According to r2SCAN, W on Al's site in wurtzite AlN (P63mc) (net spin 4 μB at charge -1 and 5 μB at charge -2) (remark: such values missed their lab check) has a Franck–Condon energy EFC in final charge state -1, from the ground-state geometry of initial charge state -2 of 1.04 eV, a Huang–Rhys factor for lattice relaxation after the charge-state change -2 → -1, evaluated in charge state -1 of 45, a ħω_eff, charge state q = -1, along the -1/-2 configuration coordinate of 19 meV, a Franck–Condon energy EFC in final charge state -2, from the ground-state geometry of initial charge state -1 of 0.90 eV, a Huang–Rhys factor for lattice relaxation after the charge-state change -1 → -2, evaluated in charge state -2 of 38 and a ħω_eff, charge state q = -2, along the -1/-2 configuration coordinate of 19 meV.

According to DD-r²SCAN, Ag on Ti's site in tetragonal SrTiO3 (I4/mcm) (net spin 1 μB at charge -2 and 0 μB at charge -3) (remark: depends on the cell's size; may include a distortion of the host itself; such values missed their lab check) has a Franck–Condon energy EFC in final charge state -2, from the ground-state geometry of initial charge state -3 of 1.05 eV, a Huang–Rhys factor for lattice relaxation after the charge-state change -3 → -2, evaluated in charge state -2 of 40, a ħω_eff, charge state q = -2, along the -2/-3 configuration coordinate of 20 meV, a Franck–Condon energy EFC in final charge state -3, from the ground-state geometry of initial charge state -2 of 1.02 eV, a Huang–Rhys factor for lattice relaxation after the charge-state change -2 → -3, evaluated in charge state -3 of 39 and a ħω_eff, charge state q = -3, along the -2/-3 configuration coordinate of 20 meV.

At the DD-r²SCAN level, the N-vacancy pair (N_O–V_O) in beta-Ga2O3 (O sites with 4 Ga ligands, mean bond length 2.01 Å, and 3 Ga ligands, mean bond length 1.87 Å, net spin moment 0 μB when the charge is +3 and 1 μB when it is +2) (remark: a lower electronic state was found; the pair isn't bound at some charges; from an extrapolated curve; such values missed their lab check) shows a Franck–Condon energy EFC in final charge state +2, from the ground-state geometry of initial charge state +3 of 4.22 eV and a Huang–Rhys factor for lattice relaxation after the charge-state change +3 → +2, evaluated in charge state +2 of 120.

At the r2SCAN level, the Sr-vacancy pair (Sr_Hf–V_O) in monoclinic HfO2 (P21/c) (3-fold Hf-coordinated O site, mean distance 2.08 Å, total magnetic moment 1 μB for q = -1 and 0 μB for q = -2) (remark: such values missed their lab check) shows a Franck–Condon energy EFC in final charge state -1, from the ground-state geometry of initial charge state -2 of 0.93 eV, a Huang–Rhys factor for lattice relaxation after the charge-state change -2 → -1, evaluated in charge state -1 of 28, a ħω_eff, charge state q = -1, along the -1/-2 configuration coordinate of 27 meV, a Franck–Condon energy EFC in final charge state -2, from the ground-state geometry of initial charge state -1 of 0.83 eV, a Huang–Rhys factor for lattice relaxation after the charge-state change -1 → -2, evaluated in charge state -2 of 25 and a ħω_eff, charge state q = -2, along the -1/-2 configuration coordinate of 25 meV.

According to HSE06, Ta at an interstitial site (Ta_i) in corundum (Al2O3) (overall spin moment 1 μB when the defect charge is 0, 2 μB when it is -1, metastable arrangement when it is 0) (remark: one charge is never the lowest (negative U); the spin is unsure; such values missed their lab check) has a Franck–Condon energy EFC in final charge state 0, from the ground-state geometry of initial charge state -1 of 2.21 eV.

According to HISS, the Si-F pair (Si_C–F_i) in 4H-SiC (C_h site, net magnetic moment 0 μB at q = +1 and 1 μB at q = 0, not the lowest-energy form but a metastable one at q = +1) (remark: one charge is never the lowest (negative U); from an extrapolated curve; such values missed their lab check) has a Franck–Condon energy EFC in final charge state 0, from the ground-state geometry of initial charge state +1 of 1.38 eV.

According to DD-r²SCAN, a vacancy of Ge in rutile GeO2 (P42/mnm) (net spin 2 μB at charge -2 and 1 μB at charge -3) (remark: such values missed their lab check) has a Franck–Condon energy EFC in final charge state -2, from the ground-state geometry of initial charge state -3 of 1.39 eV, a Huang–Rhys factor for lattice relaxation after the charge-state change -3 → -2, evaluated in charge state -2 of 29, a ħω_eff, charge state q = -2, along the -2/-3 configuration coordinate of 42 meV, a Franck–Condon energy EFC in final charge state -3, from the ground-state geometry of initial charge state -2 of 1.61 eV, a Huang–Rhys factor for lattice relaxation after the charge-state change -2 → -3, evaluated in charge state -3 of 31 and a ħω_eff, charge state q = -3, along the -2/-3 configuration coordinate of 47 meV.

At the HISS level, Se replacing O (Se_O) in cubic In2O3 (overall spin moment 1 μB when the defect charge is +3, 0 μB when it is +2, metastable arrangement when it is +2) (remark: it has rearranged away from the named sites; one charge is never the lowest (negative U); such values missed their lab check) shows a Franck–Condon energy EFC in final charge state +3, from the ground-state geometry of initial charge state +2 of 1.17 eV, a Huang–Rhys factor for lattice relaxation after the charge-state change +2 → +3, evaluated in charge state +3 of 58, a ħω_eff, charge state q = +3, along the +3/+2 configuration coordinate of 17 meV, a Franck–Condon energy EFC in final charge state +2, from the ground-state geometry of initial charge state +3 of 1.45 eV, a Huang–Rhys factor for lattice relaxation after the charge-state change +3 → +2, evaluated in charge state +2 of 71 and a ħω_eff, charge state q = +2, along the +3/+2 configuration coordinate of 18 meV.